HSE06 on r²SCAN geometries predicts that an O atom (bonded to 1 In and 2 Ga; 3.89 Å from the defect) at interstitial H (charge +1; as a hydroxyl; nearest metals Ga at 2.5 Å, In at 2.6 Å, In at 2.9 Å, Ga at 3.1 Å and Ga at 3.2 Å) in amorphous In-Ga oxide (In:Ga = 1:1) (remark: such values missed their lab check; a learned potential made the glass) has a ¹⁷O quadrupolar coupling constant C_Q of 4.81 MHz. r²SCAN with semicore states predicts that an O atom (bonded to 2 Ga and 1 Zn at 1.84 to 1.97 Å) in amorphous Ga-Zn oxide (Ga:Zn = 1:2) (defect-free, quenched sample 6) (remark: such values missed their lab check; a learned potential made the glass) has a ¹⁷O quadrupolar coupling constant C_Q of 5.72 MHz. LAK on r²SCAN geometries gives an O atom (bonded to 1 Ga and 3 Zn; 2.87 Å from the defect) at interstitial H (charge -1; as H on metal; nearest metals Ga at 1.6 Å, Zn at 1.8 Å, Ga at 2.9 Å, Ga at 3.2 Å and Zn at 3.2 Å) in Ga-Zn-O in the amorphous phase (Ga:Zn at. ratio 2:1) (remark: such values missed their lab check; a learned potential made the glass; usually not the lowest form at this charge) a ¹⁷O quadrupolar coupling constant C_Q of 3.21 MHz. HSE06 on r²SCAN geometries gives an O atom (bonded to 1 In and 2 Zn; 3.05 Å from the defect) at an O vacancy holding one H (charge +1; as H on metal; the missing O was bonded to 1 In, 1 Ga and 2 Zn; nearest metals Zn at 1.9 Å, Zn at 2.0 Å, Ga at 2.1 Å, In at 2.4 Å and In at 3.3 Å) in amorphous In-Ga-Zn oxide (In:Ga:Zn = 2:3:1) (remark: such values missed their lab check; a learned potential made the glass) a ¹⁷O quadrupolar coupling constant C_Q of 4.94 MHz. r2SCAN predicts that an O atom (bonded to 3 In; 3.04 Å from the defect) at an O vacancy (charge +2; the missing O was bonded to 3 In and 1 Zn; nearest metals In at 2.3 Å, Zn at 2.4 Å, In at 2.7 Å, In at 2.8 Å and In at 3.0 Å) in In-Zn-O in the amorphous phase (In:Zn at. ratio 2:1) (remark: such values missed their lab check; a learned potential made the glass; includes a lasting rearrangement of the glass) has a ¹⁷O quadrupolar coupling constant C_Q of 5.92 MHz and a ηQ of 0.13. LAK on r²SCAN geometries gives an O atom (bonded to 1 In and 3 Zn at 1.96 to 2.21 Å) in a-InGaZnO₄ model prepared by cooling at 3 K/ps (defect-free quenched configuration #6) (remark: such values missed their lab check; a learned potential made the glass) a ¹⁷O quadrupolar coupling constant C_Q of 3.30 MHz. r2SCAN predicts that an O atom (bonded to 1 Ga and 3 Zn; 3.79 Å from the defect) at an O vacancy (charge +2; the missing O was bonded to 4 Zn; nearest metals Zn at 1.9 Å, Zn at 2.0 Å, Zn at 2.3 Å, Zn at 2.4 Å and Ga at 2.9 Å) in Ga-Zn-O in the amorphous phase (Ga:Zn at. ratio 1:5) (remark: such values missed their lab check; a learned potential made the glass) has a ¹⁷O quadrupolar coupling constant C_Q of -2.69 MHz and a ηQ of 0.46. HSE06 on r²SCAN geometries predicts that an O atom (bonded to 3 In; 2.71 Å from the defect) at an O vacancy (charge +2; the missing O was bonded to 3 In; nearest metals In at 2.2 Å, In at 2.3 Å, In at 2.5 Å, In at 3.4 Å and In at 3.4 Å) in In-Ga-O in the amorphous phase (In:Ga at. ratio 2:1) (remark: such values missed their lab check; a learned potential made the glass) has a ¹⁷O quadrupolar coupling constant C_Q of 6.97 MHz. LAK on r²SCAN geometries predicts that an O atom (neighbours Ga at 1.97 Å (which has 4 O), Zn at 2.00 Å (5 O), Ga at 2.04 Å (5 O), In at 2.16 Å (6 O); H at 2.25 Å; 2.25 Å from the defect) at interstitial H (charge -1; as H on metal; nearest metals Ga at 1.6 Å, Ga at 1.8 Å, Zn at 2.8 Å, Ga at 3.1 Å and In at 3.2 Å) in amorphous In-Ga-Zn oxide (In:Ga:Zn = 1:4:1) (remark: such values missed their lab check; a learned potential made the glass; usually not the lowest form at this charge) has a ¹⁷O quadrupolar coupling constant C_Q of 2.98 MHz and a ηQ of 0.35. HSE06 on r²SCAN geometries predicts that an O atom (bonded to 1 In and 2 Ga; 3.81 Å from the defect) at interstitial H (charge +1; as a hydroxyl; nearest metals Ga at 2.4 Å, Ga at 2.5 Å, In at 2.6 Å, Ga at 2.9 Å and In at 3.3 Å) in In-Ga-O in the amorphous phase (In:Ga at. ratio 1:2) (remark: such values missed their lab check; a learned potential made the glass; includes a lasting rearrangement of the glass) has a ¹⁷O quadrupolar coupling constant C_Q of -6.12 MHz. r²SCAN with semicore states predicts that an O atom (bonded to 3 In and 1 Zn at 1.94 to 2.28 Å) in a-In–Ga–Zn–O with cation ratio In:Ga:Zn = 5:1:3 (defect-free quenched configuration #6) (remark: such values missed their lab check; a learned potential made the glass) has a ¹⁷O quadrupolar coupling constant C_Q of -1.64 MHz. LAK on r²SCAN geometries gives an O atom (bonded to 3 In and 1 Ga; 2.70 Å from the defect) at an O vacancy holding two H (charge +2; as one H on metal and a hydroxyl; the missing O was bonded to 3 In and 1 Ga; nearest metals Ga at 2.0 Å, In at 2.1 Å, In at 2.2 Å, In at 2.4 Å and In at 3.6 Å) in In-Ga-O in the amorphous phase (In:Ga at. ratio 3:1) (remark: such values missed their lab check; a learned potential made the glass) a ¹⁷O quadrupolar coupling constant C_Q of -2.15 MHz. HSE06 on r²SCAN geometries predicts that an O atom (bonded to 3 In and 1 Zn; 3.85 Å from the defect) at interstitial H (charge -1; as H on metal; nearest metals Zn at 1.6 Å, In at 2.0 Å, In at 2.7 Å, Zn at 2.7 Å and Zn at 2.8 Å) in In-Zn-O in the amorphous phase (In:Zn at. ratio 1:1) (remark: such values missed their lab check; a learned potential made the glass; usually not the lowest form at this charge; includes a lasting rearrangement of the glass) has a ¹⁷O quadrupolar coupling constant C_Q of -2.48 MHz. r2SCAN gives an O atom (neighbours In at 2.12 Å (which has 5 O), In at 2.12 Å (4 O), In at 2.16 Å (5 O); 2.52 Å from the defect) at an O vacancy holding one H (charge +1; as H on metal; the missing O was bonded to 4 In; nearest metals In at 2.1 Å, In at 2.1 Å, In at 2.5 Å, In at 2.9 Å and Zn at 3.7 Å) in a-In–Ga–Zn–O with cation ratio In:Ga:Zn = 10:1:1 (remark: such values missed their lab check; a learned potential made the glass) a ¹⁷O quadrupolar coupling constant C_Q of 5.19 MHz and a ηQ of 0.46. r2SCAN gives an O atom (bonded to 2 Ga and 1 Zn; to 1 In, 2 Ga and 1 Zn without the defect; 3.46 Å from the defect) at interstitial H (charge -1; as a hydroxyl; nearest metals Ga at 2.5 Å, In at 2.6 Å, Zn at 2.6 Å, Zn at 3.0 Å and In at 3.1 Å) in amorphous In-Ga-Zn oxide (In:Ga:Zn = 3:2:1) (remark: such values missed their lab check; a learned potential made the glass; it may ionize in a larger cell; metals trap two of the electrons, and in HSE06 such forms are almost never as stable as charge +1; includes a lasting rearrangement of the glass) a ¹⁷O quadrupolar coupling constant C_Q of 3.32 MHz and a ηQ of 0.68. r2SCAN gives an O atom (bonded to 4 In; 2.83 Å from the defect) at an O vacancy (charge 0; the missing O was bonded to 3 In and 1 Zn; nearest metals In at 1.9 Å, In at 2.2 Å, Zn at 2.5 Å, In at 2.6 Å and Ga at 3.2 Å) in amorphous In-Ga-Zn oxide (In:Ga:Zn = 4:1:1) (remark: such values missed their lab check; a learned potential made the glass) a ¹⁷O quadrupolar coupling constant C_Q of 2.78 MHz and a ηQ of 0.88. HSE06 on r²SCAN geometries predicts that an O atom (bonded to 3 In and 1 Zn; 3.34 Å from the defect) at an O vacancy (charge +2; the missing O was bonded to 2 In and 2 Zn; nearest metals Zn at 2.3 Å, In at 2.4 Å, In at 2.4 Å, Zn at 2.7 Å and In at 3.8 Å) in In-Zn-O in the amorphous phase (In:Zn at. ratio 5:1) (remark: such values missed their lab check; a learned potential made the glass) has a ¹⁷O quadrupolar coupling constant C_Q of -1.89 MHz. HSE06 on r²SCAN geometries predicts that an O atom (bonded to 2 Ga and 1 Zn; 2.80 Å from the defect) at an O vacancy holding two H (charge 0; as two H on metals; the missing O was bonded to 1 Ga and 2 Zn; nearest metals Ga at 1.8 Å, Zn at 2.0 Å, Zn at 2.1 Å, Zn at 2.8 Å and Zn at 3.7 Å) in amorphous Ga-Zn oxide (Ga:Zn = 1:1) (remark: such values missed their lab check; a learned potential made the glass) has a ¹⁷O quadrupolar coupling constant C_Q of 4.53 MHz. r2SCAN predicts that an O atom (bonded to 3 Ga; to 2 Ga without the defect; 3.79 Å from the defect) at an O vacancy holding one H (charge +1; as H on metal; the missing O was bonded to 3 Ga; nearest metals Ga at 1.8 Å, Ga at 2.1 Å, Ga at 2.4 Å, Ga at 3.2 Å and Ga at 3.5 Å) in amorphous Ga2O3 (remark: such values missed their lab check; a learned potential made the glass) has a ¹⁷O quadrupolar coupling constant C_Q of 5.69 MHz and a ηQ of 0.73. HSE06 on r²SCAN geometries predicts that an O atom (bonded to 2 In and 1 Ga; to 1 In, 1 Ga and 1 Zn without the defect; 1.61 Å from the defect) at interstitial H (charge -1; as a hydroxyl; nearest metals Zn at 2.5 Å, Ga at 2.7 Å, Zn at 2.7 Å, In at 2.9 Å and In at 2.9 Å) in a-In–Ga–Zn–O with cation ratio In:Ga:Zn = 2:1:3 (remark: such values missed their lab check; a learned potential made the glass; it may ionize in a larger cell; metals trap two of the electrons, and in HSE06 such forms are almost never as stable as charge +1; includes a lasting rearrangement of the glass) has a ¹⁷O quadrupolar coupling constant C_Q of -3.70 MHz. r2SCAN gives an O atom (bonded to 2 In and 2 Zn; 3.59 Å from the defect) at an O vacancy (charge +2; the missing O was bonded to 3 Zn; nearest metals Zn at 2.1 Å, Zn at 2.2 Å, Zn at 2.8 Å, Zn at 2.8 Å and Zn at 3.2 Å) in In-Zn-O in the amorphous phase (In:Zn at. ratio 1:2) (remark: such values missed their lab check; a learned potential made the glass) a ¹⁷O quadrupolar coupling constant C_Q of -2.49 MHz and a ηQ of 0.84. HSE06 on r²SCAN geometries predicts that an O atom (bonded to 3 In and 1 Ga; 3.29 Å from the defect) at an O vacancy (charge +2; the missing O was bonded to 2 In and 1 Zn; nearest metals In at 1.7 Å, In at 2.4 Å, Zn at 2.8 Å, Ga at 3.1 Å and Zn at 3.5 Å) in a-In–Ga–Zn–O with cation ratio In:Ga:Zn = 2:1:2 (remark: such values missed their lab check; a learned potential made the glass) has a ¹⁷O quadrupolar coupling constant C_Q of 1.06 MHz. HSE06 on r²SCAN geometries gives an O atom (bonded to 3 Ga; 3.08 Å from the defect) at interstitial H (charge +1; as a hydroxyl; nearest metals Ga at 2.4 Å, Ga at 2.4 Å, Ga at 2.8 Å, Zn at 2.9 Å and Ga at 3.0 Å) in Ga-Zn-O in the amorphous phase (Ga:Zn at. ratio 5:1) (remark: such values missed their lab check; a learned potential made the glass) a ¹⁷O quadrupolar coupling constant C_Q of 5.92 MHz. r2SCAN predicts that an O atom (bonded to 2 In and 1 Ga; 2.72 Å from the defect) at an O vacancy with one H 3.1 Å away (charge -1; as H on metal; the missing O was bonded to 2 Ga and 1 Zn; the metals nearest to the vacant site are In at 1.8 Å, Zn at 2.1 Å, Ga at 2.7 Å, In at 3.0 Å and Ga at 3.1 Å) in amorphous In-Ga-Zn oxide (In:Ga:Zn = 1:1:2) (remark: such values missed their lab check; a learned potential made the glass; it may ionize in a larger cell; metals trap two of the electrons, and in HSE06 such forms are almost never as stable as charge +1) has a ¹⁷O quadrupolar coupling constant C_Q of 4.60 MHz and a ηQ of 0.32.